HSE run on monoclinic ZrO2 (P2_1/c), Mn_{Zr} center, charge -1, spin 2, about C1 symmetry, nucleus: Zr with 7 O at 2.05 to 2.28 Å, 3.13 Å from the atom with the most spin (remark: not checked against measurements) finished: ⁹¹Zr quadrupole coupling constant C_Q = -24.5 MHz, nuclear quadrupole coupling asymmetry η = 0.29
PBEsol on HSE06 geometries run on ZrSiO4 (I4_1/amd), P_{Si}-Va_{Si}, charge 0, spin 1/2, about Cs symmetry, nucleus: Zr with 8 O at 2.11 to 2.27 Å, 4.83 Å from the atom with the most spin finished: ⁹¹Zr quadrupole coupling constant C_Q = -14.9 MHz, Voronoi atomic spin population ρ = -0.001 electrons
PBEsol on HSE06 geometries run on monoclinic HfO2, Sr_{Hf}-Zr_{Hf}, charge -1, spin 1/2, about C1 symmetry, nucleus: Zr with 7 O at 1.94 to 2.29 Å, part of the defect, 3.84 Å from the atom with the most spin finished: ⁹¹Zr quadrupole coupling constant C_Q = 36.6 MHz, Voronoi atomic spin population ρ = 0.000 electrons
DD-PBE0 on HSE06 geometries run on HfZrO4 (Pc), La on Hf's site next to a vacancy of O, polar orthorhombic phase, Hf and Zr in alternate (001) planes, charge +2, spin 1/2, on the O site with 2 Hf and 1 Zr at a mean 2.11 Å, about C1 symmetry, nucleus: Zr with 7 O at 2.05 to 2.23 Å, 3.16 Å from the atom with the most spin (remark: the defect's images may have set the spin's place) finished: ⁹¹Zr quadrupole coupling constant C_Q = 16.3 MHz, Voronoi atomic spin population ρ = -0.005 electrons